{"compound": "HfPTe", "space_group": "Immm, no. 71", "method": "DFT (r2SCAN)", "Te-site V_zz [×10²¹ V/m²]": 10.6, "η_Q(Te)": 0.12}
{"compound": "Cu2GaMgS4", "space_group": "I-42m, no. 121", "method": "DFT (r2SCAN)", "Cu-site V_zz [×10²¹ V/m²]": 1.88, "η_Q(Cu)": 0.00, "magnitude of C_Q(Cu) [MHz]": 9.98, "highest NQR transition frequency for Cu [MHz]": 4.99, "Mg-site V_zz [×10²¹ V/m²]": 0.36, "η_Q(Mg)": 0.00}
{"compound": "CaPdSi2Zn", "space_group": "I-4m2, no. 119", "method": "DFT (r2SCAN)", "Si-site V_zz [×10²¹ V/m²]": 0.23, "η_Q(Si)": 0.73}
{"compound": "Ge3PdSr2Zn4", "space_group": "P-4m2, no. 115", "method": "DFT (r2SCAN)", "Sr-site V_zz [×10²¹ V/m²]": 1.38, "η_Q(Sr)": 0.28, "magnitude of C_Q(Sr) [MHz]": 10.2, "highest NQR transition frequency for Sr [MHz]": 1.69, "Pd-site V_zz [×10²¹ V/m²]": 8.00, "η_Q(Pd)": 0.00}
{"compound": "ordered W0.5Mo0.5B", "space_group": "I41md, no. 109", "method": "DFT (r2SCAN)", "W-site V_zz [×10²¹ V/m²]": -2.88, "η_Q(W)": 0.74, "Mo-site V_zz [×10²¹ V/m²]": -1.38, "η_Q(Mo)": 0.67, "magnitude of C_Q(Mo) [MHz]": 0.736, "highest NQR transition frequency for Mo [MHz]": 0.206}
{"compound": "C18H12N2NiS2", "space_group": "P21/c", "method": "r²SCAN+rVV10", "N-site V_zz [×10²¹ V/m²]": -6.34, "η_Q(N)": 0.09, "magnitude of C_Q(N) [MHz]": 3.13, "highest NQR transition frequency for N [MHz]": 2.42, "Ni-site V_zz [×10²¹ V/m²]": 5.84, "η_Q(Ni)": 0.20}
{"compound": "Mn3PSe8", "space_group": "R-3m, no. 166", "method": "r²SCAN+rVV10", "Mn-site V_zz [×10²¹ V/m²]": -0.99, "η_Q(Mn)": 0.55, "magnitude of C_Q(Mn) [MHz]": 7.91, "highest NQR transition frequency for Mn [MHz]": 2.26, "P-site V_zz [×10²¹ V/m²]": 0.088, "η_Q(P)": 0.00}
{"compound": "HfSTe", "space_group": "C2/m, no. 12", "method": "r²SCAN+rVV10", "Te-site V_zz [×10²¹ V/m²]": -4.18, "η_Q(Te)": 0.69, "S-site V_zz [×10²¹ V/m²]": -1.48, "η_Q(S)": 0.56, "magnitude of C_Q(S) [MHz]": 2.48, "highest NQR transition frequency for S [MHz]": 1.30}
{"compound": "BaGaSnZn2", "space_group": "I4mm, no. 107", "method": "DFT (r2SCAN)", "Ba-site V_zz [×10²¹ V/m²]": 4.11, "η_Q(Ba)": 0.00, "magnitude of C_Q(Ba) [MHz]": 23.5, "highest NQR transition frequency for Ba [MHz]": 11.7, "Zn-site V_zz [×10²¹ V/m²]": -2.84, "η_Q(Zn)": 0.28}
{"compound": "AgO3Rh", "space_group": "R-3, no. 148", "method": "DFT (r2SCAN)", "Ag-site V_zz [×10²¹ V/m²]": 2.10, "η_Q(Ag)": 0.59, "Rh-site V_zz [×10²¹ V/m²]": -4.55, "η_Q(Rh)": 0.28, "O-site V_zz [×10²¹ V/m²]": -6.83, "η_Q(O)": 0.17}
{"compound": "C14H6Ag2N2NiO10", "space_group": "P-1, no. 2", "method": "r²SCAN+rVV10", "N-site V_zz [×10²¹ V/m²]": 4.97, "η_Q(N)": 0.69, "magnitude of C_Q(N) [MHz]": 2.46, "highest NQR transition frequency for N [MHz]": 2.26}
{"compound": "Zn6InGa2", "space_group": "P4/mmm", "method": "DFT (r2SCAN)", "In-site V_zz [×10²¹ V/m²]": 5.35, "η_Q(In)": 0.00, "magnitude of C_Q(In) [MHz]": 99.9, "highest NQR transition frequency for In [MHz]": 16.7, "Ga-site V_zz [×10²¹ V/m²]": -2.38, "η_Q(Ga)": 0.00}